Crystal	Symmetry	System	Functional	Remark	Result
InGa5As3Sb3	Pmm2, no. 25	neutral As vacancy (site 3 of 3), 24-atom cell, from the pure elements	DFT (r2SCAN)	-	formation enthalpy 3.27 eV
Sb4Te3	R-3m, no. 166	Pd-on-Sb substitution (6-fold site), 1 in 16	hybrid DFT (HSE06)	doubtful: it includes the strain energy of another functional's geometry	ΔE_sub -0.05 eV
TaMn4Al3	P4/mmm, no. 123	Ti-on-Ta substitution, 1 in 4	PBEsol+DMFT	-	highest long-lived on-site d-electron moment in the paramagnetic (PM) phase 2.525 μB; highest instantaneous on-site magnetic moment of the d electrons 2.924 μB
Mg2Sc3Zr	P4/mmm, no. 123	-	hybrid DFT (HSE06)	-	elastic tensor component C33 72.67 GPa; elastic tensor component C44 62.73 GPa; polycrystalline Poisson's ratio ν (Hill average) 0.225; aggregate compressional wave velocity VP 5.833 km/s; transverse acoustic velocity vT in polycrystalline form 3.473 km/s; θD^el 398.2 K
zinc metatitanate	P-1, no. 2	(110) slab, 11.7 Å film	DFT (LDA)	-	γ_surf 1.18 J/m^2
Cs3Au2I	P4/mmm, no. 123	neutral Cs vacancy (next to 4 Au, 6 Cs and 4 I), 24-atom cell	hybrid DFT (HSE06)	-	theoretical energy gap between occupied and unoccupied states 0.000 eV
SnGe13	Imm2, no. 44	-	BEEF-vdW	-	D(E) averaged from about 0.4 eV below to about 0.4 eV above EF 0.041 states/eV per atom
LaPd4ZnAl2	R-3m, no. 166	Cd-on-Zn substitution, 1 in 4	MACE-MPA-0 (machine-learned potential)	-	ΔE_sub 0.82 eV